Simulation summary

With r2SCAN+rVV10, we obtain for the (101) surface of Cd6GeTe8 in Imm2 a γ_surf of 0.33 J/m2.